Simulation summary

tantalum tungsten boride Ta3W2B12 [R-3m] by r2SCAN → crystal density 11.50 g/cm³, energy relative to the most stable decomposition products 118 meV atom⁻¹, cohesive energy E_c 7.16 eV per atom, DOS at E_F 0.26 per eV per atom
Ag3CuSi2Te6 [P1], (100) facet by r²SCAN+rVV10 → surface energy per unit area 0.4 J/m^2
ordered MgTe0.5Se0.5 [P63/mmc], (10-10) facet by r²SCAN+rVV10 → surface energy per unit area 0.6 J/m^2
Mo2Si2O7 [C2/m], temperature: 300 by Boltzmann equation in r²SCAN+U (remark: without scattering by spins) → average lattice thermal conductivity at 300 K from the Boltzmann transport equation with r2SCAN+U 14.83 W m⁻¹ K⁻¹, lowest directional κ_L at 300 K (r²SCAN+U) 13.2 W m⁻¹ K⁻¹, κ_L,max/κ_L,min at 300 K from the r²SCAN+U phonon BTE 1.29
beryllium aluminum carbide Be15AlC8 [F-43m], spin-orbit: if heavy by r2SCAN → ρ(300 K) for 8 nm × 8 nm wire (r2SCAN, SOC-corrected where applicable) 26.6 μΩ·cm
K2Au intermetallic [Fm-3m] by r2SCAN → crystal density 3.66 g/cm³, cohesive energy E_c 1.89 eV per atom, DOS at E_F 0.567 per eV per atom
CoSbS [P213] by r²SCAN+rVV10 → bulk modulus B_0 125 GPa
thallium gold scandium chloride TlAu2ScCl6 [C2/m] by HSEsol → ε_s 8
cobalt gallium sulfide CoGa2S4 [I-4] by HSE06 → calculated energy gap 3.1 eV
HgCd3As2I3 [Pa-3] by HSE06 → total magnetic moment per atom 0.0 μB/atom
Ac2AgSbSe5 [Pnma] by r²SCAN+rVV10 → calculated energy gap 1.0 eV
Cu2Si2As3P [P21/m] by G0W0 from r²SCAN → G0W0 electron lifetime at 2 eV 6.7 fs, electron IMFP at 2 eV (G0W0) 3.0 nm, electron IMFP at 5 eV (G0W0) 1.3 nm, τ_h at 2 eV (G₀W₀) 8.2 fs, inelastic mean free path (IMFP) of 2 eV holes from G₀W₀ 2.4 nm
palladium gallium arsenide Pd5GaAs [P4/mmm], (112) facet by r2SCAN → surface energy per unit area 1.3 J/m^2
cesium gallium phosphide CsGaP2 [P21/c] by r2SCAN → total magnetic moment per atom 0.0 μB/atom
B4 MgO by r²SCAN, for one domain at 0 K → absolute value of the piezoelectric charge constant d_33 along the c axis 42.1 pC/N
Tl2PdAs4Se6S2 [P-1] by r²SCAN+rVV10 → calculated direct band gap 1.04 eV
strontium nickel germanide SrNi2Ge [Pmmn] by r2SCAN → bulk modulus B_0 72 GPa
gallium aluminum oxide Ga2Al4O9 [P-3c1] by HSE06 → formation energy from the elements -2.7 eV per atom
SrBe2Si2O7 [Pmn21] by r2SCAN → shear elastic modulus 63 GPa, elastic modulus (E) 150 GPa
barium gold germanide BaAu2Ge2 [I4/mmm], (101) facet by r2SCAN → surface energy per unit area 0.7 J/m^2
calcium oxide CaO2 [C2/c], (111) facet by r2SCAN → surface energy per unit area 0.8 J/m^2
Li3Ag4AuSi4P8 [P2] by r2SCAN → crystal density 4.64 g/cm³, energy relative to the most stable decomposition products 22 meV atom⁻¹, cohesive energy E_c 3.57 eV per atom
double perovskite La2MnTiO6 by r²SCAN+U → bulk modulus B_0 159 GPa
Hf(SeO3)2 [P-3] by r²SCAN, of the electrons alone, at long wavelengths → refr. index 1.891, optical birefringence 0.202
CaPr2YZn2 intermetallic [P4/mmm], element: Ca by PBEsol, harmonic → PBEsol frequency of the lowest zone-center optical mode (imaginary given as negative) 55 cm^-1, highest Γ-point phonon frequency without LO-TO splitting (PBEsol) 145 cm^-1, lowest cell-doubling zone-boundary phonon frequency from PBEsol (imaginary frequencies given as negative) 22 cm^-1, PBEsol minimum phonon frequency ω_min (negative if imaginary, otherwise set to 0) 0 cm^-1, highest phonon frequency calculated with PBEsol 181 cm^-1, average phonon frequency (PBEsol) 105 cm^-1
Ca2Sb2Te2S3 [P-3m1] by r²SCAN+rVV10 → shear elastic modulus 24 GPa, elastic modulus (E) 59 GPa
TiGeCl6 [R3] by DD-RSH-CAM with spin-orbit coupling → calculated DD-RSH-CAM E_g(min. direct) − E_g(fundamental) 0.10 eV
Tl2La2GeSiO8 [P21] by r2SCAN → total magnetic moment per atom 0.0 μB/atom
copper oxide Cu2O3 [Fdd2], (111) facet by r²SCAN+U → surface energy per unit area 0.9 J/m^2
MnIrAl4 intermetallic [Pmmm] by r2SCAN → total magnetic moment per atom 0.0 μB/atom
HgCd3Sb3As2P3 [P1] by HSE06 → cell volume per atom 26 Å³ per atom
DyFe2B6 [Immm] by r2SCAN (remark: 4f moments left out) → total magnetic moment per atom 0.0 μB/atom